Computed values

* Zr4LiZn3 (P4/mmm): PET-OMat-S (machine-learned potential) lowest zone-center optical phonon frequency (negative if imaginary) 67.67 cm^-1